An O atom (neighbours Ga at 1.87 Å (which has 4 O), Ga at 1.88 Å (4 O), Zn at 2.01 Å (5 O); H at 2.16 Å; 2.16 Å from the defect) at interstitial H (charge 0; as H on metal; nearest metals Zn at 1.9 Å, Ga at 1.9 Å, Ga at 2.2 Å, Ga at 2.9 Å and Zn at 2.9 Å) in non-crystalline Ga-Zn oxide of metal composition Ga:Zn = 5:1 was studied in r2SCAN (remark: a learned potential made the glass; this form is never the stable one in HSE06), where its net s spin on the atom (in its PAW sphere) equals 0.003 electrons and its net p spin on the atom (in its PAW sphere) equals 0.083 electrons.

The reaction Ru(PhEt)(Et-chd) → Ru(PhEt)* + Et-chd* (Ru(PhEt)(Et-chd) = (1-ethyl-1,4-cyclohexadiene)(ethylbenzene)ruthenium) at a full inhibitor layer of butanethiol (bound by BuSH → C4H9S* + ½ H2; 5.6 per nm²) on bare (100) face of TiN (1.78 nm² supercell) was studied in r²SCAN+rVV10 (remark: not checked against measurements; from a constrained structure, not a true saddle; its electronic state is in doubt; the inhibitors move aside, over an unknown barrier; the reference layer relaxed to a lower form), where its transition-state energy (relative to the separated reactants) equals 7.96 eV, its activation barrier (from the adsorbed state) equals 8.47 eV and its shift of the transition-state energy by the inhibitor (inhibited less uninhibited surface, each at its best site) equals 7.85 eV.

An O atom (bonded to 1 In, 1 Ga and 1 Zn; 2.54 Å from the defect) at interstitial H (charge -1; as a hydroxyl; nearest metals Zn at 2.3 Å, Ga at 2.3 Å, In at 2.6 Å, In at 2.8 Å and In at 2.8 Å) in low-density non-crystalline InGaZnO4 (mass density 4.75 g/cm³) was studied in LAK on r²SCAN geometries (remark: such values missed their lab check; a learned potential made the glass; it may ionize in a larger cell; metals trap two of the electrons, and in HSE06 such forms are almost never as stable as charge +1; includes a lasting rearrangement of the glass), where its quadrupole coupling C_Q of ¹⁷O equals 4.60 MHz.

Within HSE06-D3(BJ)//r²SCAN+rVV10, the reaction GeH3C4H9(g) → GeH2C4H9* + H* (dissociative adsorption) at two neighbouring rebonded atoms at a step's foot (bare Si and bare Si) on otherwise H-covered Si(001)-(2×1) with SB steps (rebonded) (4.73 nm² surface cell) (remark: r2SCAN+rVV10 missed its lab check on barriers; the saddle may be that of another motion) is found to have an activation barrier (from the adsorbed state) of 0.19 eV, a transition-state energy (relative to the separated reactants) of -0.59 eV, a reverse barrier of 2.42 eV and an overall barrier (largest rise from any state to a later one) of 0.19 eV.

polar orthorhombic (Pca21) ZrO2 (epitaxially strained to the (111) plane of the polar phase at -1% biaxial strain, in its own lowest-energy orientation) was studied in r2SCAN (remark: not checked against measurements), where its shortest edge of the pseudocubic cell equals 5.060 Å, its middle edge of the pseudocubic cell equals 5.074 Å and its longest edge of the pseudocubic cell equals 5.262 Å.

gaseous C6HF5 (name: pentafluorobenzene) was studied in binary-encounter-Bethe (BEB) theory on Hartree-Fock orbitals with an ωB97M-V threshold (remark: not checked against measurements), where its electron energy at the peak of the ionization cross section equals 106 eV.

Within r2SCAN, an O atom (bonded to 4 In at 2.09 to 2.48 Å) in non-crystalline In-Ga oxide of metal composition In:Ga = 3:1 (quenched structure 4, no defects) (remark: such values missed their lab check; a learned potential made the glass) is found to have a quadrupole coupling C_Q of ¹⁷O of 3.45 MHz and a field-gradient asymmetry η of 0.71.

Within r²SCAN+rVV10, a Si dangling bond back-bonded to three O atoms near the Si(001)/SiO2 interface, model 2 (2.6 Å into the amorphous SiO2 from interface 1, total charge 0, reaction: Si• + H2 → Si-H + H) (remark: one path at one site in one model; the products have a lower arrangement; the same calculation in HSE06 missed its lab check) is found to have a reverse barrier of 0.22 eV.

Within r²SCAN-D4/SMD//B3LYP-D4 with no outer waters, the aqueous conversion of [MnF(OH)(H2O)4] (octahedral, sextet) to [MnF(OH)(H2O)2] (tetrahedral, sextet) (balanced by liquid water) (remark: not checked against measurements) is found to have a standard Gibbs energy change at 25 °C of 0.1 kJ/mol.

A Zn atom (bonded to 4 O at 1.93 to 2.01 Å) in non-crystalline In-Zn oxide of metal composition In:Zn = 1:5 (quenched structure 2, no defects) was studied in LAK on r²SCAN geometries (remark: such values missed their lab check; a learned potential made the glass; the sign means little, as η is near 1), where its quadrupole coupling C_Q of ⁶⁷Zn equals -15.0 MHz.

a two-atom system of uncharged S and K in free space (lowest electronic state found, relative to the separated-atom limit) was studied in scalar-relativistic r²SCAN (remark: not checked against measurements), where its interaction energy (0.15 Å apart) equals 10692.4 eV, its interaction energy (0.2 Å apart) equals 6137.2 eV, its interaction energy (0.25 Å apart) equals 3896.2 eV, its interaction energy (0.3 Å apart) equals 2694.4 eV, its interaction energy (0.35 Å apart) equals 1877.0 eV and its interaction energy (0.4 Å apart) equals 1329.2 eV.

Within ωB97M(2)//PBE0-D3(BJ), the gas-phase reaction ScCp2(SiH3) → ScCp2 + SiH3 (remark: not checked against measurements) is found to have a bond dissociation enthalpy at 298 K of 252.3 kJ/mol.